When Al2F3 (No. 12) is calculated with PET-MAD-S 1.6 (machine-learned potential), the bulk modulus is 41 GPa.
We ran SevenNet-l3i5 (machine-learned potential) on FeNi2S4 (No. 12) (remark: doubtful: the cell is unstable against strain in DFT) and found that its bulk modulus is 97 GPa.
When Nb4CrCuB4 (No. 83) is calculated with PET-OMat-S (machine-learned potential), the bulk modulus is 243 GPa.
When Hg3MgS2Se2 (Cmm2) is calculated with PET-MAD-S 1.6 (machine-learned potential), the bulk modulus is 50 GPa.
We ran HSE06+D3 on ZrPtSSe3 (No. 6) and found that its bulk modulus is 32 GPa.
We ran PET-OMat-S (machine-learned potential) on IrPtNi2Al4 (I4mm) and found that its bulk modulus is 177 GPa.
When InGaMgO4 (No. 160) is calculated with PBEsol+D3, the bulk modulus is 154 GPa.
When AuLi8 (No. 139) is calculated with PET-MAD-S 1.6 (machine-learned potential), the bulk modulus is 21 GPa.
When CdSiO3 (R-3c) is calculated with r²SCAN, the bulk modulus is 258 GPa.
We ran LDA on Mn2SeTe (P3m1) (remark: not the ground state) and found that its bulk modulus is 47 GPa.
When Sr2Ag2PtO2Se2 (No. 139) is calculated with r²SCAN, the bulk modulus is 79 GPa.
We ran PET-OMat-S (machine-learned potential) on NbCo3 (No. 139) and found that its bulk modulus is 193 GPa.